{"formula": "Sn2CoMg", "sg": "Cmcm, No. 63", "xc": "PET-OMat-S (machine-learned potential)", "incompressibility [GPa]": 71}
{"formula": "Au4CaSb2", "sg": "R-3m, No. 166", "xc": "hybrid DFT (HSE06)", "computed VBM–CBM gap [eV]": 0.00}
{"formula": "KCsSe", "sg": "P4/nmm, No. 129", "xc": "optB88-vdW", "reciprocal of the direction-averaged inverse hole effective mass [m₀]": 1.524}
{"formula": "Bi2Au4Ca", "sg": "R-3m, No. 166", "xc": "r²SCAN+rVV10", "remark": "doubtful: it includes the strain energy of another functional's geometry", "ΔH_f [eV/atom]": -0.20}
{"formula": "Al4AgMgBa2", "sg": "C2/m, No. 12", "case": "-0.8% uniaxial deformation along [010]", "xc": "DFT (r2SCAN)", "a [Å]": 12.84, "lattice parameter b [Å]": 4.501, "cell parameter along the c axis [Å]": 8.092, "ρ [g cm⁻³]": 3.760, "average nearest-neighbour interatomic distance [Å]": 2.904, "average transverse strain [%]": 0.203}
{"formula": "SnPtO4", "sg": "I41md", "xc": "TM", "average volume per atom [Å^3/atom]": 11.7}
{"formula": "Mn2LuSi2", "sg": "I4/mmm, No. 139", "xc": "DFT (r2SCAN)", "ρ [g cm⁻³]": 7.420, "average nearest-neighbour interatomic distance [Å]": 2.491, "a [Å]": 3.828, "cell parameter along the c axis [Å]": 10.42, "mean bond length between the Si site and its 5 nearest neighbours [Å]": 2.379}
{"formula": "Mo2Si", "sg": "I4/mcm", "xc": "DFT-PBEsol", "D(E) averaged from about 0.2 eV below to about 0.2 eV above E_F [states/eV per atom]": 0.752}